InGaZnO<sub>4</sub> in P2/m, Co<sub>Ga</sub>, cation-ordered structure, total magnetic moment 3 μB for q = +1 and 4 μB for q = 0
functional: r²SCAN
remark: the spin is unsure; a lower electronic state was found; from an extrapolated curve; such values missed their lab check
reorganization energy in charge state +1, from the optimized geometry of charge state 0: 0.68 eV
Huang–Rhys factor in charge state +1, starting from the geometry of charge state 0: 15

monoclinic HfO2 in P21/c, In on Hf's site next to a vacancy of O, on the O site with 3 Hf neighbours at a mean 2.08 Å, net spin 1 μB at charge +2 and 0 μB at charge +1
functional: HSE
remark: from an extrapolated curve; such values missed their lab check
reorganization energy in charge state +2, from the optimized geometry of charge state +1: 1.13 eV
Huang–Rhys factor in charge state +2, starting from the geometry of charge state +1: 35

low quartz (SiO<sub>2</sub>), B<sub>Si</sub>, spin state with total moment 2 μB for defect charge +1 and 1 μB for defect charge 0, metastable form of the defect at charge +1
functional: r²SCAN
remark: the same atoms are lower as another defect; one charge would lose its carrier to a band; from an extrapolated curve; such values missed their lab check
reorganization energy in charge state +1, from the optimized geometry of charge state 0: 0.93 eV

wurtzite GaN in P63mc, Ge on N's site, net spin 0 μB at charge +5 and 1 μB at charge +4, in a metastable form at charge +4
functional: HSE
remark: it has rearranged away from the named sites; the same atoms are lower as another defect; one charge is never the lowest (negative U); an unsure charge correction; from an extrapolated curve; such values missed their lab check
reorganization energy in charge state +4, from the optimized geometry of charge state +5: 1.53 eV
Huang–Rhys factor in charge state +4, starting from the geometry of charge state +5: 49

4H-SiC, V<sub>Si</sub>, cubic-like Si lattice site (k), N↑ − N↓ = 3 at charge -1 and 2 at charge -2 (moments in μB), local-minimum but not lowest-energy structure at charge -1
functional: HSE
remark: such values missed their lab check
reorganization energy in charge state -1, from the optimized geometry of charge state -2: 0.34 eV
Huang–Rhys factor in charge state -1, starting from the geometry of charge state -2: 4.7
ħΩ (charge -1, -1/-2 configuration coordinate): 63 meV
reorganization energy in charge state -2, from the optimized geometry of charge state -1: 0.31 eV
Huang–Rhys factor in charge state -2, starting from the geometry of charge state -1: 4.2
ħΩ (charge -2, -1/-2 configuration coordinate): 66 meV

beta-Si<sub>3</sub>N<sub>4</sub> in P6<sub>3</sub>/m, Pb<sub>Si</sub>, total magnetic moment 1 μB for q = -1 and 0 μB for q = -2
functional: HSE
remark: one charge is never the lowest (negative U); it has rearranged away from the named sites; such values missed their lab check
reorganization energy in charge state -1, from the optimized geometry of charge state -2: 1.06 eV
reorganization energy in charge state -2, from the optimized geometry of charge state -1: 2.85 eV

α-Al<sub>2</sub>O<sub>3</sub>, V<sub>Al</sub>, total magnetic moment 3 μB for q = +2 and 2 μB for q = +1
functional: DD-r2SCAN
remark: the same atoms are lower as another defect; such values missed their lab check
reorganization energy in charge state +2, from the optimized geometry of charge state +1: 1.54 eV
Huang–Rhys factor in charge state +2, starting from the geometry of charge state +1: 22
ħΩ (charge +2, +2/+1 configuration coordinate): 62 meV
reorganization energy in charge state +1, from the optimized geometry of charge state +2: 1.68 eV
Huang–Rhys factor in charge state +1, starting from the geometry of charge state +2: 23
ħΩ (charge +1, +2/+1 configuration coordinate): 67 meV

beta-Ga2O3 in C2/m, vacancy of Ga, on the Ga site with 4 O neighbours at a mean 1.84 Å, net spin 1 μB at charge -2 and 0 μB at charge -3, in a metastable form at charge -2
functional: r²SCAN
remark: one charge is never the lowest (negative U); such values missed their lab check
reorganization energy in charge state -2, from the optimized geometry of charge state -3: 0.47 eV
Huang–Rhys factor in charge state -2, starting from the geometry of charge state -3: 11
ħΩ (charge -2, -2/-3 configuration coordinate): 25 meV
reorganization energy in charge state -3, from the optimized geometry of charge state -2: 0.92 eV
Huang–Rhys factor in charge state -3, starting from the geometry of charge state -2: 21
ħΩ (charge -3, -2/-3 configuration coordinate): 36 meV

wurtzite AlN in P63mc, Hg on Al's site, net spin 1 μB at charge 0 and 0 μB at charge -1
functional: HISS
remark: such values missed their lab check
reorganization energy in charge state 0, from the optimized geometry of charge state -1: 0.65 eV
Huang–Rhys factor in charge state 0, starting from the geometry of charge state -1: 19
ħΩ (charge 0, 0/-1 configuration coordinate): 26 meV
reorganization energy in charge state -1, from the optimized geometry of charge state 0: 0.71 eV
Huang–Rhys factor in charge state -1, starting from the geometry of charge state 0: 20
ħΩ (charge -1, 0/-1 configuration coordinate): 28 meV

monoclinic ZrO2 in P21/c, Rh on Zr's site, net spin 1 μB at charge 0 and 0 μB at charge -1
functional: HISS
remark: such values missed their lab check
reorganization energy in charge state 0, from the optimized geometry of charge state -1: 0.85 eV
Huang–Rhys factor in charge state 0, starting from the geometry of charge state -1: 13
ħΩ (charge 0, 0/-1 configuration coordinate): 56 meV
reorganization energy in charge state -1, from the optimized geometry of charge state 0: 0.89 eV
Huang–Rhys factor in charge state -1, starting from the geometry of charge state 0: 14
ħΩ (charge -1, 0/-1 configuration coordinate): 56 meV

Si, Ga<sub>Si</sub>-C<sub>i</sub>, spin state with total moment 1 μB for defect charge 0 and 0 μB for defect charge -1, metastable form of the defect at charge -1
functional: HISS
remark: such values missed their lab check
reorganization energy in charge state 0, from the optimized geometry of charge state -1: 0.11 eV
Huang–Rhys factor in charge state 0, starting from the geometry of charge state -1: 2.9
ħΩ (charge 0, 0/-1 configuration coordinate): 36 meV
reorganization energy in charge state -1, from the optimized geometry of charge state 0: 0.11 eV
Huang–Rhys factor in charge state -1, starting from the geometry of charge state 0: 2.8
ħΩ (charge -1, 0/-1 configuration coordinate): 38 meV

hafnon (HfSiO<sub>4</sub>), V<sub>O</sub>, total magnetic moment 0 μB for q = +2 and 1 μB for q = +1
functional: HISS
remark: one charge is never the lowest (negative U); such values missed their lab check
reorganization energy in charge state +2, from the optimized geometry of charge state +1: 2.88 eV
reorganization energy in charge state +1, from the optimized geometry of charge state +2: 2.22 eV

Ge, Co<sub>Ge</sub>, total magnetic moment 0 μB for q = +1 and 1 μB for q = 0
functional: HISS
remark: may be a broken-symmetry spin state; one charge would lose its carrier to a band; this level is far from its measurements; such values missed their lab check
reorganization energy in charge state +1, from the optimized geometry of charge state 0: 0.05 eV
Huang–Rhys factor in charge state +1, starting from the geometry of charge state 0: 2.4
ħΩ (charge +1, +1/0 configuration coordinate): 19 meV
reorganization energy in charge state 0, from the optimized geometry of charge state +1: 0.05 eV
Huang–Rhys factor in charge state 0, starting from the geometry of charge state +1: 2.5
ħΩ (charge 0, +1/0 configuration coordinate): 20 meV

bixbyite In2O3 in Ia-3, Mo on In's site, on the In site with 6 O neighbours at a mean 2.19 Å, net spin 1 μB at charge +2 and 2 μB at charge +1, in a metastable form at charge +2
functional: r²SCAN
remark: such values missed their lab check
reorganization energy in charge state +2, from the optimized geometry of charge state +1: 0.77 eV
Huang–Rhys factor in charge state +2, starting from the geometry of charge state +1: 14
ħΩ (charge +2, +2/+1 configuration coordinate): 53 meV
ħΩ (charge +1, +2/+1 configuration coordinate): 51 meV

hexagonal La2O3 in P-3m1, Mn on La's site, net spin 2 μB at charge +2 and 3 μB at charge +1
functional: DD-r2SCAN
remark: one charge is never the lowest (negative U); such values missed their lab check
reorganization energy in charge state +2, from the optimized geometry of charge state +1: 1.43 eV
Huang–Rhys factor in charge state +2, starting from the geometry of charge state +1: 38
ħΩ (charge +2, +2/+1 configuration coordinate): 34 meV
reorganization energy in charge state +1, from the optimized geometry of charge state +2: 1.60 eV
Huang–Rhys factor in charge state +1, starting from the geometry of charge state +2: 44
ħΩ (charge +1, +2/+1 configuration coordinate): 33 meV

HfZrO<sub>4</sub> in Pc, Co<sub>Hf</sub>, spin state with total moment 2 μB for defect charge +1 and 3 μB for defect charge 0, metastable form of the defect at charge 0
functional: DD-r2SCAN
remark: the same atoms are lower as another defect; such values missed their lab check
reorganization energy in charge state +1, from the optimized geometry of charge state 0: 1.29 eV
Huang–Rhys factor in charge state +1, starting from the geometry of charge state 0: 33
ħΩ (charge +1, +1/0 configuration coordinate): 34 meV
reorganization energy in charge state 0, from the optimized geometry of charge state +1: 1.07 eV
Huang–Rhys factor in charge state 0, starting from the geometry of charge state +1: 29
ħΩ (charge 0, +1/0 configuration coordinate): 31 meV